DFT results

DFT (PBEsol) predicts that the (1 0 0) Cu2Sb-type manganese aluminum germanide surface (P4/nmm, tetragonal) (5.8 Å thin film) has a magnetic moment of 0.75 μB per atom.
r2SCAN meta-GGA gives the (0 0 1) InTaS2Se2 surface (P2_1/c, monoclinic) (9.5 Å thin film) a γ_surf of 0.08 J m⁻².
LAK predicts that a neutral Al vacancy defect (Vac_Al) (site 2 of 2) in InGaAl2N4 (Pm, monoclinic) (relative to the pure elements, supercell of 32 atoms) (remark: doubtful: it includes the strain energy of another functional's geometry) has a ΔEf of 8.74 eV.
PBE+rVV10L gives Nb2AsP (Imm2, orthorhombic) (remark: doubtful: the average over energy may be far from the value at the Fermi level itself, and can even change the other way) a N(E) within ~0.4 eV of EF of 0.289 states/eV per atom.
MS2 predicts that the (110) surface of monoclinic NaOH (P21/m) (9.4 Å film) (remark: doubtful: it includes the strain energy of another functional's geometry) has a γ_surf of 0.22 J m⁻².
WC predicts that a neutral native O interstitial (O_i) in tetragonal zirconia (24-atom host supercell, O-rich regime) (remark: doubtful: it includes the strain energy of another functional's geometry) has a ΔEf of 1.68 eV.
HSE03 gives the (100) surface of HfTiO4 (I-4m2) (7.8 Å film) a calculated minimum direct energy gap of 4.626 eV.
PET-OMat-S (machine-learned potential) gives zirconium diphosphide (ZrP2) (Pnma, orthorhombic) an E_f of -0.98 eV/atom.
DFT-LDA gives a neutral O interstitial defect (O_i) in indium fluoride (InF3) (R-3c, rhombohedral) (32-atom host supercell, In-rich regime) (remark: doubtful: it includes the strain energy of another functional's geometry) a ΔEf of 1.88 eV.
rev-vdW-DF2 predicts that ScIn2Al3N6 (Cm, monoclinic) has a hole conductivity effective mass (directional harmonic mean) of 1.225 m0.
r2SCAN meta-GGA gives Hf2GeSiTe2 (P-4m2, tetragonal) (remark: doubtful: it relaxed to a cell whose proportions differ from the given one's by over 8%) a N(E) within ~0.4 eV of EF of 0.214 states/eV per atom.
DFT (PBE) gives a neutral Sn vacancy defect (Vac_Sn) (next to 3 Se and 3 Te) in Sn3Se2Te (P-3m1, trigonal) (relative to the pure elements, supercell of 24 atoms) (remark: doubtful: it includes the strain energy of another functional's geometry) a ΔEf of 0.49 eV.
DFT (PBE) predicts that a (0001) slab of silver (Ag) (ca. 7 Å thick) has a workfunction of 4.45 eV.
SevenNet-0 (machine-learned potential) predicts that Ti4V4Mn4Fe3Co (I4mm, tetragonal) has a transverse elastic wave velocity in the polycrystal of 1.678 km s⁻¹ and a ΘD (elastic) of 246.6 K.
DFT (PBEsol) predicts that a substitutional Ti impurity at the Ta site (Ti_Ta) in ZrTaNb2N4 (P3m1, trigonal) (substituted fraction x = 1/4) has a N(E) within ~0.4 eV of EF of 0.273 states/eV per atom.
r2SCAN meta-GGA predicts that the (0 0 1) facet of calcium molybdate (CaMoO4) (I4_1/a, tetragonal) (5.5 Å thin film) has a γ_surf of 0.53 J m⁻².